Simulation summary

Calculations on an O atom (bonded to 1 In, 2 Ga and 2 Zn; 3.16 Å from the defect) at interstitial H (charge -1; as a hydroxyl; nearest metals Ga at 2.6 Å, Zn at 2.6 Å, Zn at 2.8 Å, In at 2.9 Å and In at 3.1 Å) in non-crystalline InGaZnO4 with HSE06 on r²SCAN geometries (remark: such values missed their lab check; a learned potential made the glass; metals trap two of the electrons, and in HSE06 such forms are almost never as stable as charge +1) yield a quadrupole coupling C_Q of ¹⁷O of 2.23 MHz.